Formula & Space group & System & Method & Remark & Result \\
\hline
AlIn2P3 & P-3m1, #164 & In(P)× defect (next to 6 In), 24 atoms per supercell & DFT (PBEsol) & - & mean density of states in a window of roughly ±0.4 eV centred on EF 0.332 states/eV per atom \\
Ti3CN2 & P-3m1 & - & DFT (PBEsol) & - & mean density of states in a window of roughly ±0.4 eV centred on EF 0.355 states/eV per atom \\
Cu2SrSb2 & Cmme, #67 & Ag(Cu) defect (5-fold site), 1 in every 12 substituted & DFT (PBE) & - & mean density of states in a window of roughly ±0.4 eV centred on EF 0.282 states/eV per atom \\
SnTiTe2Se2 & - & 2D form & DFT (PBE) & doubtful: the cell's symmetry or starting geometry may have kept it from a lower structure & mean density of states in a window of roughly ±0.4 eV centred on EF 0.379 states/eV per atom \\
Sn2CuAgNi4 & R-3m, #166 & Ni(Cu)× defect, 32 atoms per supercell & DFT (PBE) & - & mean density of states in a window of roughly ±0.4 eV centred on EF 0.572 states/eV per atom \\
ditantalum silicide (Ta2Si) & I4/mcm, #140 & Sc(Ta) defect, 1 in every 16 substituted & r2SCAN meta-GGA & - & mean density of states in a window of roughly ±0.4 eV centred on EF 0.541 states/eV per atom \\
barium iron niobate (Ba2FeNbO6) & Amm2, #38 & Nb(i)× defect, 30 atoms per supercell & DFT (PBE) & not the ground state & mean density of states in a window of roughly ±0.4 eV centred on EF 0.266 states/eV per atom; spin polarization around the Fermi energy -42.18 %; total spin moment per cell 7.954 μB; largest local magnetic moment (spin contribution) 3.213 μB \\
AlPt2Mg3 & Fd-3m, #227 & Au(Pt) defect, 1 in every 8 substituted & revTPSS & - & mean density of states in a window of roughly ±0.4 eV centred on EF 0.363 states/eV per atom \\